We ran rev-vdW-DF2 on the reaction 19 Mo2N(s) + Mo(N(CH3)2)4(g) → 8 Mo2C(s) + 23 MoN(s) + 12 H2(g) (remark: this method missed its lab check, putting depositions too far uphill) and found that its electronic contribution to the reaction energy is -6.73 eV, its thermodynamic driving force as ΔG of reaction at 200 °C, each gas at 1 bar is -14.09 eV, its thermodynamic driving force as ΔG of reaction at 300 °C, each gas at 1 bar is -15.07 eV and its thermodynamic driving force as ΔG of reaction at 400 °C, each gas at 1 bar is -16.05 eV. We ran DD-RSH-CAM on bismuth replacing arsenic in alpha-As2Te3 (at the 4i position with 3 Te nearest neighbours at 2.67 Å on average) and found that its distance between Bi and its nearest neighbor Te in the 0 charge state is 2.89 Å and its displacement of Bi from the lattice site in charge state 0 is 0.35 Å. When zinc replacing zirconium in ZrC [Fm-3m] (rich limits from the elemental reference phases or the onset of spontaneous vacancy formation, neglecting secondary compound phases) is calculated with r2SCAN (remark: not checked against measurements), the solution energy of Zn under Zr-rich conditions, relative to bulk Zn is 5.61 eV and the solution energy of Zn under C-rich conditions, relative to bulk Zn is 4.47 eV. We ran binary-encounter-Bethe (BEB) theory on G0W0 levels//ωB97X-D3(BJ) on gaseous CoCp(CO)(py) (name: carbonyl(cyclopentadienyl)(pyridine)cobalt) (remark: not checked against measurements; a ground state's spin is unsure) and found that its ionization rate constant Kiz for Maxwellian electrons at Te = 2 eV is 1.8e-15 m³/s, its ionization rate constant Kiz for Maxwellian electrons at Te = 3 eV is 9.9e-15 m³/s, its ionization rate constant Kiz for Maxwellian electrons at Te = 5 eV is 5.1e-14 m³/s and its ionization rate constant Kiz for Maxwellian electrons at Te = 10 eV is 2.3e-13 m³/s. We ran rev-vdW-DF2 on the reaction Mo(CH2CHCH2)Cp(CO)2* → Mo(CH2CHCH)Cp(CO)2* + H* on Mo(110) precovered with 4.6 O per nm² (cell cross-section 1.75 nm^2) (remark: this method missed its lab check on clean surfaces' barriers) and found that its activation energy from the adsorbed reactant is 0.47 eV and its transition-state energy relative to that on the clean surface, both referenced to the gas phase is 0.08 eV. We ran r2SCAN on HSE06 geometries on the complex formed by niobium replacing hafnium and a vacancy on the oxygen sublattice in baddeleyite-type HfO2 (charge 0, spin 1/2, on the O site with 4 Hf at a mean 2.20 Å, about C1 symmetry, nucleus: Nb with 6 O at 2.04 to 2.24 Å, part of the defect and with the most spin) (remark: transition-metal guests' couplings missed their lab check; the orbital term is left out, and may be large; in a test radical the isotropic part was over 25% off the all-electron value) and found that its axial part (A∥ − A_iso)/2 of the niobium-93 hyperfine tensor is -78.6 MHz. We ran r2SCAN on a Zn atom (bonded to 4 O; 2.80 Å from the defect) at an O vacancy (charge +2; the missing O was bonded to 1 In and 2 Ga; nearest metals In at 2.4 Å, Ga at 2.4 Å, Zn at 2.7 Å, Zn at 2.8 Å and Zn at 3.0 Å) in non-crystalline In–Ga–Zn oxide with [In]:[Ga]:[Zn] = 1:2:1 (remark: not checked against measurements; a learned potential made the glass; without the cell's charged background, about 0.2 eV higher per unit of positive charge; with the core hole its sign may differ) and found that its initial-state Zn 1s core-level shift (CLS) from the mean Zn binding energy in the defect-free film is 0.15 eV and its ΔEB(Zn 1s, initial state) with respect to the same site in the defect-free cell is -0.07 eV. When the reaction Si-O + NH3 → Si-NH2 + H-O of one molecule with one Si-O bond in non-crystalline La2Si2O7 (single typical site, bond length 1.61 Å, target Si coordination: 4 O, leaving O coordination: 1 Si and 2 La, angles to the bond at O: 95°, 139°) is calculated with transition-state theory on r2SCAN+rVV10 (remark: not checked against measurements; a learned potential made the glass; other bonds change too; includes the molecule's move from another atom, where it may react more easily; the attacked bond doesn't fully break; no tunnelling or back reaction), the lg A at 25 °C (prefactor A in s⁻¹, incl. ZPVE contribution) is 15.7, the lg A at 400 °C (prefactor A in s⁻¹, incl. ZPVE contribution) is 14.4 and the lg A at 900 °C (prefactor A in s⁻¹, incl. ZPVE contribution) is 14.0. We ran r2SCAN on an O atom (bonded to 1 In and 3 Zn; 3.54 Å from the defect) at interstitial H (charge -1; as H on metal; nearest metals Zn at 1.6 Å, Zn at 1.7 Å, Zn at 2.8 Å, Zn at 3.1 Å and Zn at 3.2 Å) in amorphous In-Zn mixed oxide with a molar In-to-Zn ratio of 1:3 (remark: such values missed their lab check; a learned potential made the glass; usually not the lowest form at this charge; includes a lasting rearrangement of the glass) and found that its ¹⁷O quadrupole coupling C_Q (eQV_zz/h) is 2.58 MHz and its EFG asymmetry parameter η is 0.70. We ran r2SCAN+rVV10 on the etch step *YF2 + HF(g) → *YF2-F + H (on 1 O) (HF splitting its H-F bond) on fluorinated bixbyite Y2O3(111), with 9.3 F per nm² (at a site with one Y that starts bonded to O at 2.20, O at 2.22, O at 2.28, O at 2.33, F at 2.29 and F at 2.38 Å, 1.94 nm² cell) (remark: the surface has many forms, and lower ones may exist; charges from the smooth valence density) and found that its Bader charge summed over all atoms from the incoming gas in the adsorbed-product configuration is -0.11 e. We ran LAK on r2SCAN geometries on an In atom (bonded to 5 O; 2.76 Å from the defect) at interstitial H (charge -1; as H on metal; nearest metals In at 1.8 Å, In at 2.1 Å, In at 2.8 Å, In at 2.9 Å and In at 3.5 Å) in amorphous In-Ga mixed oxide with a molar In-to-Ga ratio of 3:1 (remark: such values missed their lab check, which had only other elements; a learned potential made the glass; usually not the lowest form at this charge) and found that its ¹¹⁵In quadrupole coupling C_Q (eQV_zz/h) is -218 MHz. When the ligand transfer F* + SOCl2 → Cl* + SOFCl, which hands Cl to a top Si atom (originally bonded to 3 N and 1 F) on F/NH-terminated β-Si3N4(0001) (6.0 F/nm², 6.0 NH/nm²) (1.50 nm^2 surface supercell) is calculated with transition-state theory on rev-vdW-DF2//r2SCAN+rVV10 (remark: r2SCAN+rVV10 missed its lab check on barriers; a lower path may exist), the log10 of the rate per vacant site in s⁻¹ for barrier crossing from the gas phase, 1 Torr and 150 °C is -26.7, the log10 of the rate per vacant site in s⁻¹ for barrier crossing from the gas phase, 1 Torr and 250 °C is -21.5, the log10 of the rate per vacant site in s⁻¹ for barrier crossing from the gas phase, 1 Torr and 350 °C is -17.9, the log10(k/s⁻¹) from the adsorbed state at 150 °C is -19.0, the log10(k/s⁻¹) from the adsorbed state at 250 °C is -13.1 and the log10(k/s⁻¹) from the adsorbed state at 350 °C is -9.0. When oxygen interstitial near the heterointerface of an amorphous HfO2 film on amorphous InGa3Zn2O8 (depth 2.5 Å in a-HfO2 from interface 1, q = +2: 2 Hf and 1 O neighbours, q = -2: 3 Hf and 1 Zn neighbours) is calculated with HSE06 (remark: one site in one model; the defect moves or rebonds away from this site; this method missed its lab check), the Hubbard U of the defect level, U_eff, with q = 0 as the middle charge state is 1.73 eV. When cleavage of Si2H6* into SiH3SiH2* + H* on a tetragonal MoSi2(112) slab terminated by Si and pre-covered by 1.8 C6H6 per nm² (cell cross-section 1.65 nm^2) is calculated with harmonic transition-state theory on RPBE//rev-vdW-DF2 (remark: an adsorbed state may be short-lived; DFT didn't follow the whole path), the 300 °C reverse rate constant per site at unit coverages, log10(k/s⁻¹) is 2.6. We ran HSE06//r2SCAN+rVV10 on the removal of one surface atom as AsH3(g) on initially bare GaAs(110), after adsorbing 8.9 H per nm² (1.35 nm² cell) (remark: not checked against measurements; an upper bound) and found that its energy of removal at the most favourable site found, using surface ligands where any are needed is 2.52 eV. When the recoil ejection of SiF3 from the surface of Si(110) surface capped with one H per outermost atom and then modified by adding HF at an areal density of 4.8 nm⁻² (SiF3 recoiling as a unit along the outward normal, bound to the surface by 1 Si–Si bond, its Si initially 1.43 Å below the uppermost atom, 1.25 nm² supercell at 0 K) is calculated with r2SCAN, the length of its Si-Si bond to the surface (before the kick) is 2.33 Å, the group-internal mean Si–F bond length, pre-kick is 1.59 Å and the Q_Bader(group) before recoil is -0.37 e. When In at the coincidence interface of Mo(110) with TiN(001) (one solute atom per 0.84 nm², matched at 12:10 surface cells, rotated by 26.2°, TiN strained by -1.9% and -4.1%) is calculated with RPBE (remark: not checked against measurements; an idealized interface, with no sites tried inside the TiN), the ΔE_seg for the most stable segregation site, bulk Mo substitutional reference (negative = attractive) is -0.57 eV. We ran ωB97M-V//ωB97X-D3(BJ) on the gas-phase ligand exchange AlH2F + BH3 → AlH3 + BH2F (remark: not checked against measurements) and found that its ΔHr(T = 298 K) is 38.2 kJ/mol, its reaction Gibbs free energy (T = 100 °C, p = 1 bar) is 38.0 kJ/mol, its reaction Gibbs free energy (T = 200 °C, p = 1 bar) is 38.0 kJ/mol, its reaction Gibbs free energy (T = 300 °C, p = 1 bar) is 38.2 kJ/mol and its reaction Gibbs free energy (T = 400 °C, p = 1 bar) is 38.3 kJ/mol. When an oxygen vacancy close to the interface between SiO2 and the polar faces of 4H-SiC (model 3) (0.6 Å into the amorphous SiO2 from interface 1, the Si face, (0001), of 4H-SiC against SiO2, total charge 0, reaction: Si-Si + H2 → Si-H + H-Si) is calculated with r2SCAN+rVV10 (remark: one path at one site in one model; not checked against measurements), the Ea,fwd is 2.62 eV, the back-reaction barrier, Eb,rev is 1.27 eV and the energy of the final state relative to the initial state is 1.35 eV. When adsorbed CH2CCHCCH on Al-terminated NiAl(100) is calculated with RPBE//rev-vdW-DF2 (remark: the same calculation in rev-vdW-DF2 missed its lab check on binding energies), the ΔG_ads (harmonic approximation, 200 °C, 10 Pa) is -1.82 eV, the ΔG_ads (harmonic approximation, 300 °C, 10 Pa) is -1.49 eV and the ΔG_ads (harmonic approximation, 400 °C, 10 Pa) is -1.17 eV. When a bilayer of GaSe-type Ga2SSe (S-Ga-Ga-Se from the bottom) on PtSe2 in AbC BccB stacking (stacking written from the bottom layer up, anion sites capitalized, lattice mismatch fully accommodated by strain) is calculated with optB86b-vdW (remark: not checked against measurements), the VBM energy with the top-side vacuum level set to zero is -5.417 eV and the CBM vs. vacuum (top surface) is -4.146 eV. We ran r2SCAN on β-Ga2O3 (C2/m) with Ta on 2.5% of the Ga sites (9.5×10²⁰ cm⁻³) (periodic array of neutral dopants, site beside 6 O, at the undoped r2SCAN lattice, site symmetry m, no spin-orbit coupling) (remark: the same calculation in HSE06 missed its lab check) and found that its theoretical dopant-induced band-gap change ΔEg between host-derived band edges is 0.050 eV. When the Sb PKA in GaSb [F-43m] (one simulation of a primary knock-on atom with 4 bonds to gallium, 0 K cell of 144 atoms, launched with 8.29 eV roughly 3° off [-1-1-1] and 3° from head-on toward a bonded neighbor, launch line passing 0.1 Å from the gallium atom 2.6 Å ahead) is calculated with RPBE on r2SCAN geometries (remark: not checked against measurements), the stored energy E_stored of the displacement damage after structural relaxation is 3.14 eV. We ran ωB97M-V//ωB97X-D3(BJ) on the gas-phase dissociation TeMe(NHtBu)⁻ → Te(NHtBu) + CH3⁻ (remark: not checked against measurements) and found that its dissociation energy D_0 is 2.13 eV. When SiH2Cl2 adsorbed on the I-precovered Si-terminated C54-TiSi2(111) surface (5.9 I/nm²) (cell cross-section 1.36 nm^2) is calculated with RPBE//rev-vdW-DF2 (remark: the same calculation in rev-vdW-DF2 missed its lab check on clean surfaces; the surface itself rearranges; the layer rearranges into a lower form than its reference), the adsorbate binding energy (negative = attractive) is 0.23 eV. When Na-Al codoped zincblende ZnO with 25% and 25% of the cations replaced, respectively (zero stress, one Zn24Na12Al12O48 special quasirandom structure (SQS)) is calculated with HSE06 on r2SCAN+rVV10 geometries (remark: this method missed its lab check), the theoretical E_gap (counting any defect levels) is 2.20 eV. When Ti substituting for W in amorphous Ta40W35Si25 (averaged over sites) is calculated with r2SCAN (remark: not checked against measurements; a learned potential made the glass; only 2 sites gave a value), the substitution energy relative to bulk Ti and bulk W is -0.74 eV. We ran RPBE on Nb_4 cluster on the bare (0001) surface of θ-TaN with Ta as the outermost layer (no reaction with the surface) (remark: the same calculation in r2SCAN+rVV10 missed its lab check) and found that its E_upright/heaped − E_flat is 1.09 eV. We ran r2SCAN on polar o-HfO2 with 6.25% of the cations replaced by Ho and 1.56% of the O sites left vacant as compensation (stress-free, single Hf30Ho2O63 special quasirandom structure, collective polarization reversal through the nonpolar tetragonal intermediate) (remark: the same calculation in r2SCAN+rVV10 missed its lab check; the tetragonal structure is distorted; real films switch at far lower fields) and found that its intrinsic Ec from the steepest slope of the path (forward) is 16.0 MV/cm and its Ec,int from the path's maximum slope, backward direction is 12.6 MV/cm. When P migration by the interstitial mechanism in Pt [Fm-3m] is calculated with PBEsol + harmonic transition-state theory on rescaled r2SCAN geometries and vibrations (remark: not checked against measurements; run without spin, though r2SCAN would give the crystal moments; the small cell strains the saddle, raising its energy; most of the impurity would be trapped at vacancies, so a measured diffusivity would be lower), the log10 of the diffusion coefficient in m²/s at 100 °C is -21.7, the log10 of the diffusion coefficient in m²/s at 400 °C is -14.8, the log10 of the diffusion coefficient in m²/s at 800 °C is -11.6, the activation energy for diffusion from the Arrhenius slope at 400 °C is 1.15 eV and the log10 D0 (D0 in m²/s, T = 400 °C) is -6.2. We ran ωB97M-V//r2SCAN+rVV10 on the ligand transfer O* + PF5 → O-PF4* + F*, which hands F to a top Mg atom (originally bonded to 5 O) on clean MgO(100) (1.41 nm^2 surface supercell) (remark: not checked against measurements; includes a rearrangement of the surface) and found that its ΔE_rxn (separated reactants → product) is -0.57 eV. We ran DD-RSH-CAM on Ca on Be's site in wurtzite BeO [P63mc] and found that its distance between Ca and its nearest neighbor O in the +1 charge state is 2.03 Å, its displacement of Ca from the lattice site in charge state +1 is 0.14 Å, its distance between Ca and its nearest neighbor O in the 0 charge state is 2.04 Å, its displacement of Ca from the lattice site in charge state 0 is 0.04 Å, its distance between Ca and its nearest neighbor O in the -2 charge state is 2.04 Å and its displacement of Ca from the lattice site in charge state -2 is 0.14 Å.